DFT results

r2SCAN meta-GGA gives the (100) Hg3ZnS4 surface (P-43m) a specific surface energy of 0.22 J m-2. the study of a defect in HSE06 (with r2SCAN's lattice and size correction) predicts that substitutional Cu on the Zn site in zinc oxide has a donor level below the CBM (HSE06) of 2.34 eV and a deepest defect level from the nearest band edge (HSE06) of 0.19 eV. HSE06, as a correction to r2SCAN+rVV10 predicts that the (110) surface plane of GdO(NO2) (Cmme) (atoms: as cut) has an ionisation energy calculated with HSE06 of 6.30 eV and an electron affinity χ calculated with HSE06 of 2.59 eV. r2SCANh gives LiAg7Ge4Se4S8 (P1) a theoretical band gap with SOC of 1.70 eV, a ρ of 4.83 g/cc and a ΔE vs. competing phases of 11 meV atom⁻¹. DD-r2SCANH predicts that CaSi7P10 (P1) has a theoretical energy band gap of 1.66 eV. r2SCAN+U gives PbFe2(AsO4)2(OH)2 (C2/m) a ρ of 5.30 g/cc and a ΔE vs. competing phases of 7 meV atom⁻¹. As measured, PbFe2(AsO4)2(OH)2 (carminite, Cccm) has a density of 5.22 g/cm³ (natural mineral, Western Australia). r2SCAN (on a learned potential's structures, which DFT didn't relax again where its forces were small, with any size correction from that potential's own relaxations) predicts that Sr4SnO6 (R-3c) has an activation energy for oxygen migration by the vacancy mechanism along the most favourable path of 0.69 eV. r2SCAN meta-GGA gives YIrO4 (P2/c) a bulk modulus K of 143 GPa. r2SCAN+rVV10 gives Tl2Cd5Se8 (I-4m2) an enthalpy of formation of -0.55 eV/atom. G0W0 from r2SCAN predicts that MgHfO3 (R3c) has a theoretical Eg^G₀W₀ of 7.71 eV. r2SCAN meta-GGA predicts that the (100) surface of La3Sn (Pm-3m) (remark: on the LaSn side of (100), N next to La, H to Sn) has a r2SCAN dissociative adsorption energy of NH3 (adjacent fragments) of -0.52 eV. r2SCAN meta-GGA predicts that Hf2ZrFe9 (R-3m) has a bulk modulus K of 159 GPa.